At the PBEsol (partly with r2SCAN force constants) + T-matrix and Boltzmann transport level, germanium replacing silicon (Ge_Si) in 3C-SiC (space group F-43m, no. 216) (neutral charge state) (remark: the same calculation in r2SCAN missed its lab check; may not be converged in the phonon mesh) shows a lattice thermal conductivity (LTC) with 1 × 10^17 defects/cm^3 at T = 300 K of 482 W/m-K, a lattice thermal conductivity κ_L (300 K, 1e18 defects/cm³) of 471 W/m-K, a lattice thermal conductivity at 300 K for a defect concentration of 1 × 10¹⁹ cm⁻³ of 403 W/m-K, a κ_ph (T = 300 K, N_def = 1 × 10²⁰ cm⁻³) of 243 W/m-K and a 300 K lattice thermal conductivity at a defect density of 1E21 cm-3 of 107 W/m-K.

According to HSE06 (partly with r2SCAN force constants) + T-matrix and Boltzmann transport, calcium replacing gallium (Ca_Ga) in monoclinic Ga2O3 (octahedral Ga site, -1 charge state, free-carrier scattering neglected, defect concentration 1×10²⁰ cm⁻³, directionally averaged) (remark: the same calculation in r2SCAN missed its lab check on dopants that give free carriers; the defect's scattering is probably a little low) has a phonon thermal conductivity at 300 K with defect-induced force-constant changes but no mass difference of 14.5 W/m-K.

At the r2SCAN + T-matrix and Boltzmann transport level, a substitutional tin dopant (Sn_Si) in diamond cubic Si (with 1 × 10²⁰ cm⁻³ of charge-neutral defects) (remark: this method missed its lab check) shows a phonon thermal conductivity at 300 K with mean free paths limited to 20 nm by boundary scattering of 13.8 W/m-K, a phonon thermal conductivity at 300 K with mean free paths limited to 100 nm by boundary scattering of 26.9 W/m-K and a phonon thermal conductivity at 300 K with mean free paths limited to 1000 nm by boundary scattering of 41.2 W/m-K.

Experiment gives Al2O3 (R-3c) a thermal conductivity of 33 W/(m K) (α, corundum, single crystal, along c, undoped). At the HSE06 (partly with r2SCAN force constants) + Boltzmann transport (3- and 4-phonon and isotope scattering) level, alpha-Al2O3 (space group R-3c) (remark: not checked against measurements) shows a κ_lat perpendicular to c at 300 K of 36.8 W/m-K and a lattice thermal conductivity along the c axis at 300 K of 38.5 W/m-K.